| Crystal | Symmetry | Method | Result |
|---|---|---|---|
| FeCoGe4 | Cmmm | r2SCAN | net magnetic moment 0.2 μB/atom |
| Mg2WPt9 | P4/mmm | r2SCAN | states at Fermi level with spin-orbit coupling 0.63 per eV per atom; cohesive energy with spin-orbit coupling 5.29 eV/atom |